| crystal | symmetry | theory | total magnetic moment per atom [μ_B/atom] |
|---|---|---|---|
| BaSiN2 | Cmce | r2SCAN+rVV10 | 0.00 |
| Pt2YB | P6222 | DFT (r2SCAN) | 0.00 |
| CoNa2O3 | Cmc21 | DFT (PBE) | 0.00 |
| Au4Y3Ge4 | Immm | DFT (r2SCAN) | 0.00 |